Simulation summary

According to r²SCAN, orthorhombic AgMg₂InSe₄ (Pmn2₁, orthorhombic) has a ΔEf of -1.00 eV/atom. At the r²SCAN level, a zinc interstitial defect (Znᵢ) in orthorhombic Sc₃TiN₄ (Cmmm, orthorhombic) shows a Zn–host binding energy for a single guest atom of -6.32 eV, a voltage on addition of one Zn atom of -3.16 V, a ΔV on adding one Zn atom of 20.8 Å^3 and a change in the cell's net magnetic moment due to a single zinc interstitial of 0.00 μ_B.